DFT results

TaO$_{2}$ (I4$_{1}$/a, #88) by WC => electron band mass 1.53 m_e
Sr$_{4}$Ga$_{6}$O$_{12}$S (I$\bar{4}$3m, #217), in the unit cell of Sr$_{4}$Al$_{6}$O$_{12}$S by hybrid DFT (HSE06) => calculated minimum vertical band gap 4.202 eV
Rb$_{2}$VI$_{5}$Br (I4mm, #107) by hybrid DFT (HSE06) => average volume per atom 41.2 Å³/atom
KMgBiCl$_{6}$ (P312, #149), at a pressure of 3 GPa by DFT (LDA) => average volume per atom 24.6 Å³/atom
UFeSn (P$\bar{6}$2m, #189) by TM (remark: doubtful) => electronic DOS in a window of about ±0.2 eV centered on the Fermi energy 1.169 states/eV per atom, spin polarisation in the vicinity of the Fermi level 67.81 %, largest on-site spin moment 2.010 μ_B
Sr$_{2}$Nb$_{2}$O$_{7}$ (Cmc2$_{1}$, #36), uniaxial strain ∥ [001]: -0.8% by DFT (r2SCAN) => distance from oxygen to the furthest atom in its first coordination sphere 2.244 Å, mean lateral strain ε$_{lat}$ 0.223 %
C$_{20}$F$_{18}$N$_{4}$ (P$\bar{1}$, #2) by rVV10 => formation energy per atom -0.80 eV atom⁻¹
TaSe5 (Cmcm), +0.5% biaxial strain in the (100) plane by r2SCAN+D3(BJ) => distance from tantalum to the furthest atom in its first coordination sphere 2.672 Å, ε$_{zz}$ (z normal to the (100) plane) -0.197 %
BaSrIn2P2 (P-3m1) by DFT (LDA) => lowest zone-center optical phonon frequency (negative if imaginary) 69.88 1/cm
In$_{4}$SnSe$_{8}$ (R3m, #160) by DFT (r2SCAN) => a-axis length 7.963 Å, unit-cell parameter c 19.47 Å, mass density 5.637 g cm⁻³, mean distance to the closest neighbouring atom 2.648 Å
Sc$_{2}$GeSe$_{4}$ (P1, #1), P1 ordered phase, 50% dissimilar pairs by DFT (r2SCAN) => average volume per atom 24.4 Å³/atom
MgTaRu$_{2}$ (P4/mmm, #123) by PBEsol+SOC => average volume per atom 15.1 Å³/atom